Pt2 Se6 Ti1 (P-3m1), neutral vacant Ti site, 36-atom cell | PBE+D3(BJ) | average displacement of first-nearest-neighbor atoms away from the defect site: -0.011 Å | maximum atomic displacement in the host lattice: 0.146 Å
Al<sub>4</sub>C<sub>3</sub> (aluminium carbide) (C2/m), neutral vacant C site (6-fold site), under +1.2% of biaxial strain in the (11-20) plane, 28-atom cell | DFT (PBE) | average displacement of first-nearest-neighbor atoms away from the defect site: 0.011 Å | maximum atomic displacement in the host lattice: 0.050 Å
Ba1 Nb1 O6 Sr1 Zr1 (F-43m), neutral Sr-on-Ba antisite, 40-atom cell | DFT (PBEsol) | average displacement of first-nearest-neighbor atoms away from the defect site: -0.029 Å | maximum atomic displacement in the host lattice: 0.029 Å
ordered Zr<sub>0.25</sub>Ti<sub>0.75</sub>Si (Cmc2<sub>1</sub>), neutral vacant Zr site, 32-atom cell | DFT (r2SCAN) | average displacement of first-nearest-neighbor atoms away from the defect site: -0.121 Å | maximum atomic displacement in the host lattice: 0.169 Å
Al2 Ga1 In2 N5 (R3m), neutral Al-on-In antisite (site 1 of 2), 30-atom cell | DFT (PBEsol) | average displacement of first-nearest-neighbor atoms away from the defect site: -0.200 Å | maximum atomic displacement in the host lattice: 0.227 Å
Al5 Nb1 Ti2 (Pmm2), neutral vacant Al site (site 3 of 5), under -3% of biaxial strain in the (100) plane ({100} on the underlying tetragonal axes), 32-atom cell | DFT (PBE) | average displacement of first-nearest-neighbor atoms away from the defect site: -0.031 Å | maximum atomic displacement in the host lattice: 0.071 Å
Cu2 Ga1 O4 Sc1 (P-3m1), neutral vacant Sc site, 32-atom cell | DFT (PBEsol) | average displacement of first-nearest-neighbor atoms away from the defect site: 0.151 Å | maximum atomic displacement in the host lattice: 0.173 Å
Hf1 Mg14 Sn1 (Amm2), neutral vacant Mg site (site 5 of 7), 32-atom cell | DFT (PBE) | average displacement of first-nearest-neighbor atoms away from the defect site: -0.027 Å | maximum atomic displacement in the host lattice: 0.133 Å
Ga1 In2 Sb3 (P3m1), neutral vacant Ga site, 24-atom cell | DFT (PBE) | average displacement of first-nearest-neighbor atoms away from the defect site: -0.308 Å | maximum atomic displacement in the host lattice: 0.813 Å
Ga2 In1 O6 Sc1 (R3), neutral vacant Ga site (site 2 of 2), 40-atom cell | DFT (r2SCAN) | average displacement of first-nearest-neighbor atoms away from the defect site: 0.207 Å | maximum atomic displacement in the host lattice: 0.313 Å
Ga1 In3 Se3 Te1 (P3m1), neutral In-on-Ga antisite, 32-atom cell | PBE+D3(BJ) | average displacement of first-nearest-neighbor atoms away from the defect site: 0.119 Å | maximum atomic displacement in the host lattice: 0.204 Å
Al2 Cu1 Ni1 Pt1 (P3m1), neutral vacant Cu site, 30-atom cell | DFT (PBEsol) | average displacement of first-nearest-neighbor atoms away from the defect site: -0.049 Å | maximum atomic displacement in the host lattice: 0.135 Å
Pt1 S3 Se3 Sn2 (Cm), neutral Se-on-S antisite (site 2 of 3), 36-atom cell | r2SCAN+rVV10 | average displacement of first-nearest-neighbor atoms away from the defect site: 0.023 Å | maximum atomic displacement in the host lattice: 0.025 Å
Ca1 Ir3 O8 Sr1 (R3m), neutral vacant Ir site, 26-atom cell | DFT (PBEsol) | average displacement of first-nearest-neighbor atoms away from the defect site: 0.275 Å | maximum atomic displacement in the host lattice: 0.395 Å
O6 Pb1 Sr1 Ti2 (Pmm2), neutral vacant O site (site 1 of 4), 30-atom cell | DFT (PBE) | average displacement of first-nearest-neighbor atoms away from the defect site: 0.078 Å | maximum atomic displacement in the host lattice: 0.101 Å
YSc2N3 (P4/mmm), neutral N vacancy (next to 6 Sc), 48-atom cell | DFT (LDA) | average displacement of first-nearest-neighbor atoms away from the defect site: 0.095 Å | maximum atomic displacement in the host lattice: 0.117 Å